With r2SCAN with the gap of HSE06, with independent particles, we obtain for TiTaSbO6 in P-1 (gap: HSE06, wavelength: 266, period: 100, width: 30, height: 292) an optical constant n of the film at a wavelength of 266 nm of 3.00 and an extinction coefficient k of the film at 266 nm of 0.45.